DFT results

## Y3Hf4N8 (space group C2/m)
DFT-r2SCAN results
magnetic moment: 0.00 μB per atom